First-principles data

F-doped cubic SrTiO3 (Pm-3m) with 4.17% of the O sites substituted (2.1×10²¹ cm⁻³), periodic array of neutral dopants, at the undoped r2SCAN lattice, no spin-orbit coupling by DFT-r2SCAN (remark: not checked against measurements; forms that distort the whole host were lower) -> change in energy with doping of the lowest level arising from valence band edge splitting -0.483 eV, share of the valence-band-edge spectral weight in the lowest split level 10 %, shift of the second-lowest VBM sublevel (doped − undoped) -0.362 eV, spectral weight of the second-lowest VBM-derived level 12 %, doping-induced shift of the third-lowest split valence band edge level -0.073 eV, share of spectral weight in the third-lowest sublevel of the split VBM 41 %